DFT results

According to r2SCAN meta-GGA, GdRh2Zn (Fm-3m) has a largest atomic magnetic moment of 7.02 Bohr magnetons, a μ0M of 1.25 T, a magnitude of the spin polarisation P at the Fermi energy of 6 % and a FM stabilisation energy against the most favourable competing order of 5 meV per magnetic atom.

At the r²SCAN+U level, Fr9Mn2O2F9 (I4/mmm) shows a largest atomic magnetic moment of 4.20 Bohr magnetons, a μ0M of 0.00 T and a FM stabilisation energy against the most favourable competing order of -23 meV per magnetic atom.

According to r2SCAN meta-GGA, Ir2OsV2Zn (P-4m2) has a largest atomic magnetic moment of 0.59 Bohr magnetons, a μ0M of 0.08 T, a magnitude of the spin polarisation P at the Fermi energy of 4 % and a FM stabilisation energy against the most favourable competing order of 0.0 meV per magnetic atom.

At the r2SCAN meta-GGA level, CuMn3Te3Br (P63/mmc) shows a largest atomic magnetic moment of 4.43 Bohr magnetons, a μ0M of 0.00 T and a FM stabilisation energy against the most favourable competing order of -102 meV per magnetic atom.

According to r²SCAN+U, NaFe(AsO4)F (C2/c) has a largest atomic magnetic moment of 4.04 Bohr magnetons, a μ0M of 0.00 T and a FM stabilisation energy against the most favourable competing order of -45 meV per magnetic atom.

At the r2SCAN meta-GGA level, FeNi5 (R32) shows a largest atomic magnetic moment of 3.08 Bohr magnetons, a μ0M of 1.16 T, a magnitude of the spin polarisation P at the Fermi energy of 68 % and a FM stabilisation energy against the most favourable competing order of 75 meV per magnetic atom.

At the r2SCAN meta-GGA level, Ag3Cu4F12 (I4mm) (remark: the magnetic order is undecided) shows a largest atomic magnetic moment of 0.97 Bohr magnetons, a μ0M of 0.03 T, a magnitude of the spin polarisation P at the Fermi energy of 6 % and a FM stabilisation energy against the most favourable competing order of -20 meV per magnetic atom.

According to r2SCAN meta-GGA, CuMn2PSe (P-6m2) has a largest atomic magnetic moment of 4.26 Bohr magnetons, a μ0M of 0.00 T, a magnitude of the spin polarisation P at the Fermi energy of 0.0 % and a FM stabilisation energy against the most favourable competing order of -178.8 meV per magnetic atom.

At the r²SCAN+U level, Cl5Tl2V (P4/mmm) shows a largest atomic magnetic moment of 1.75 Bohr magnetons, a μ0M of 0.00 T and a FM stabilisation energy against the most favourable competing order of -13 meV per magnetic atom.

At the r²SCAN+U+rVV10 level, double perovskite NiO6ReSr2 (remark: the magnetic order is undecided) shows a largest atomic magnetic moment of 1.72 Bohr magnetons, a μ0M of 0.29 T, a magnitude of the spin polarisation P at the Fermi energy of 100 % and a FM stabilisation energy against the most favourable competing order of 1.7 meV per magnetic atom.

According to r2SCAN meta-GGA, MnTlSb (P4/nmm) has a largest atomic magnetic moment of 4.14 Bohr magnetons, a μ0M of 0.00 T, a magnitude of the spin polarisation P at the Fermi energy of 0.0 % and a FM stabilisation energy against the most favourable competing order of -241 meV per magnetic atom.

At the r2SCAN meta-GGA level, ClCoLiS (I212121) shows a largest atomic magnetic moment of 2.32 Bohr magnetons, a μ0M of 0.00 T and a FM stabilisation energy against the most favourable competing order of -53.7 meV per magnetic atom.

According to r2SCAN meta-GGA, CrN6P2Ti (C2/c) has a largest atomic magnetic moment of 1.71 Bohr magnetons, a μ0M of 0.00 T and a FM stabilisation energy against the most favourable competing order of -17 meV per magnetic atom.

According to r²SCAN+U, Cu4Fe3LaO12 (Im-3) has a largest atomic magnetic moment of 2.74 Bohr magnetons, a μ0M of 0.00 T and a FM stabilisation energy against the most favourable competing order of -33 meV per magnetic atom.

At the r2SCAN meta-GGA level, MgMnRh2 (Fm-3m) shows a largest atomic magnetic moment of 3.84 Bohr magnetons, a μ0M of 0.00 T, a magnitude of the spin polarisation P at the Fermi energy of 0.0 % and a FM stabilisation energy against the most favourable competing order of -147.2 meV per magnetic atom.

According to DFT (PBE), B2DyPt3 (P6/mmm) (remark: 4f moments left out) has a largest atomic magnetic moment of 0.09 Bohr magnetons, a μ0M of 0.03 T, a magnitude of the spin polarisation P at the Fermi energy of 7 % and a FM stabilisation energy against the most favourable competing order of 2 meV per magnetic atom.